Calculated properties

When the band of the bend of SiH bonded to three Si (6 modes per cell) at the reacting site after the step AsH3(g) → AsH2* + H* (at two bonded surface atoms (bare Si and bare Si)) on Si(110) slab with H atoms on the remaining surface sites (simulation cell of 1.3 nm²) is calculated with DFT-PBEsol (remark: the product may have lower forms), the harmonic wavenumber (intensity-weighted mean) is 591 cm-1.